Computed values

Q: What does r²SCAN give for an O atom (bonded to 2 In and 1 Ga; 2.84 Å from the defect) at an O vacancy holding one H (charge +1; as H on metal; the missing O was bonded to 1 In and 3 Ga; nearest metals Ga at 2.0 Å, In at 2.3 Å, Ga at 2.4 Å, Ga at 2.9 Å and In at 3.6 Å) in amorphous oxide of In and Ga in the atomic ratio 1:5 (remark: such values missed their lab check; a learned potential made the glass)?
A: The oxygen-17 quadrupolar coupling C_Q is 4.88 MHz and the electric field gradient asymmetry parameter is 0.50.

Task: estimate the ωB97M-V//r2SCAN+rVV10 result for O3 adsorbate on a bare m-HfO2(-111) slab (intact molecule, surface coverage 0.76 nm^-2).
Answer: E_ads (negative for stable adsorption) -1.11 eV